{"compound": "Cu₃Al", "space_group": "Pmmn, #59", "system": "point defect V_Cu, m.. site, 4 equivalent positions per conventional cell, b axis longer than a", "method": "r2SCAN + dilute-defect thermodynamics", "remark": "this method missed its lab check on diffusion in compounds", "apparent defect formation energy at 300 °C, stoichiometric composition [eV]": 1.05, "E_f^eff (300 °C, 0.2 at.% excess Al) [eV]": 0.96, "E_f^eff (300 °C, 0.2 at.% excess Cu) [eV]": 1.14}
{"compound": "aqueous conversion of [Fe(C3H5NO2S)(H2O)3]⁺ (octahedral, sextet, ligand bound by 1 amine N, 1 carboxyl O and 1 thiol S) to [Fe(C3H5NO2S)(H2O)4]⁺ (octahedral, sextet, ligand bound by 1 carboxyl O and 1 thiol S)", "system": "balanced by liquid water; ligand, in any protonation state: L-cysteinate", "method": "ωB97M-V/SMD//B3LYP-D4 with no outer waters", "remark": "not checked against measurements; a ligand is largely a radical, so the oxidation state is only formal", "standard Gibbs energy change (ΔG°, 25 °C) [kJ/mol]": 25.8}